DFT results

monoclinic hafnia, N at an interstitial site (Nᵢ), N↑ − N↓ equivalent to 1 μB at q = 0 and 0 μB at q = -1 by r2SCAN + one-dimensional multiphonon theory with HSE06 coupling (remark: such values missed their lab check badly, and real capture can be far faster) → electron capture cross-section σ_n at 300 K via direct multiphonon emission, defect charge q = 0 before capture 1.3e-17 cm²
β-Si3N4 in P63/m, interstitial C, net spin 1 μB at charge -3 and 0 μB at charge -4, in a metastable form at charge -3 by HSE06 + one-dimensional multiphonon theory (remark: one charge is never the lowest (negative U); the same atoms are lower as another defect; an unsure charge correction; from an extrapolated curve; other routes probably dominate; such values missed their lab check badly, and real capture can be far faster) → direct nonradiative multiphonon hole capture cross section at T = 300 K, initial charge state -4 1.6e-22 cm², direct nonradiative multiphonon hole capture cross section at T = 150 K, initial charge state -4 1.8e-22 cm², direct nonradiative multiphonon hole capture cross section at T = 450 K, initial charge state -4 3.6e-22 cm², direct multiphonon rate coefficient for hole capture at T = 300 K into the defect with initial charge q = -4 1.8e-15 cm³/s, local Arrhenius activation energy of the cross-section for capturing a hole at charge -4, near 300 K 0.03 eV
alpha-quartz silica, Cu substitutional on Si (Cu_Si), N↑ − N↓ equivalent to 4 μB at q = +1 and 3 μB at q = 0 by HSE06 + one-dimensional multiphonon theory (remark: the same atoms are lower as another defect; the carrier changes its orbital on the way; a real capture probably passes through an excited state; from an extrapolated curve; near or past the s-wave limit, so it only shows fast capture; depends on where the coupling is taken; such values missed their lab check badly, and real capture can be far faster) → direct nonradiative multiphonon hole capture cross section at T = 300 K, initial charge state 0 2.8e-15 cm², direct nonradiative multiphonon hole capture cross section at T = 150 K, initial charge state 0 3.2e-15 cm², direct nonradiative multiphonon hole capture cross section at T = 450 K, initial charge state 0 2.6e-15 cm², direct multiphonon rate coefficient for hole capture at T = 300 K into the defect with initial charge q = 0 1.6e-08 cm³/s, local Arrhenius activation energy of the cross-section for capturing a hole at charge 0, near 300 K 0.00 eV
3C-silicon carbide, Ni substitutional on Si (Ni_Si), N↑ − N↓ equivalent to 2 μB at q = 0 and 3 μB at q = -1 by r2SCAN + one-dimensional multiphonon theory with HSE06 coupling (remark: other routes probably dominate; such values missed their lab check badly, and real capture can be far faster) → electron capture cross-section σ_n at 300 K via direct multiphonon emission, defect charge q = 0 before capture 6.4e-18 cm²
wurtzite gallium nitride, Ge substitutional on N (Ge_N), N↑ − N↓ equivalent to 2 μB at q = +1 and 1 μB at q = 0 by HISS + one-dimensional multiphonon theory with HSE06 coupling (remark: the carrier changes its orbital on the way; from an extrapolated curve; such values missed their lab check badly, and real capture can be far faster) → direct nonradiative multiphonon hole capture cross section at T = 300 K, initial charge state 0 5e-19 cm²
c-silicon, Bi–vacancy pair (V_Si–Bi_Si), N↑ − N↓ equivalent to 2 μB at q = +1 and 1 μB at q = 0 by r2SCAN + one-dimensional multiphonon theory with HSE06 coupling (remark: the spin is unsure; may be a broken-symmetry spin state; such values missed their lab check badly, and real capture can be far faster) → direct nonradiative multiphonon hole capture cross section at T = 300 K, initial charge state 0 1.4e-14 cm²
InGaZnO₄ (IGZO) in P2/m, monoclinic, Rh substitutional on Ga (Rh_Ga), ordered cation arrangement, net magnetization 2 μB (q = 0), 1 μB (q = -1) by r2SCAN + one-dimensional multiphonon theory with HSE06 coupling (remark: one charge would lose its carrier to a band; from an extrapolated curve; other routes probably dominate; such values missed their lab check badly, and real capture can be far faster) → direct nonradiative multiphonon hole capture cross section at T = 300 K, initial charge state -1 1.9e-18 cm²
monoclinic gallium(III) oxide, Mn substitutional on Ga (Mn_Ga), Ga site, CN = 6 (O), d_avg = 2.00 Å, M = 3 μB (q = +1), 4 μB (q = 0) by HSE06 + one-dimensional multiphonon theory (remark: from an extrapolated curve; other routes probably dominate; depends on where the coupling is taken; such values missed their lab check badly, and real capture can be far faster) → electron capture cross-section σ_n at 300 K via direct multiphonon emission, defect charge q = +1 before capture 1.2e-15 cm², electron capture cross-section σ_n at 150 K via direct multiphonon emission, defect charge q = +1 before capture 1.6e-15 cm², electron capture cross-section σ_n at 450 K via direct multiphonon emission, defect charge q = +1 before capture 1.3e-15 cm², electron capture coefficient C_n at 300 K by direct multiphonon capture, initial charge state +1 2.8e-08 cm³/s, activation energy of the electron capture cross-section near 300 K, charge state +1 0.00 eV
α-Al2O3 in R-3c, interstitial O, net spin 1 μB at charge -1 and 0 μB at charge -2 by DD-r2SCAN + one-dimensional multiphonon theory with HSE06 coupling (remark: one charge is never the lowest (negative U); other routes probably dominate; depends on where the coupling is taken; such values missed their lab check badly, and real capture can be far faster) → electron capture cross-section σ_n at 300 K via direct multiphonon emission, defect charge q = -1 before capture 1.4e-24 cm²
zinc blende GeSi, Mn at an interstitial site (Mnᵢ), atomically ordered alloy, net magnetization 4 μB/cell (q = +1), 3 μB/cell (q = 0) by r2SCAN + one-dimensional multiphonon theory with HSE06 coupling (remark: the spin is unsure; the carrier changes its orbital on the way; from an extrapolated curve; near or past the s-wave limit, so it only shows fast capture; such values missed their lab check badly, and real capture can be far faster) → electron capture cross-section σ_n at 300 K via direct multiphonon emission, defect charge q = +1 before capture 2.5e-14 cm²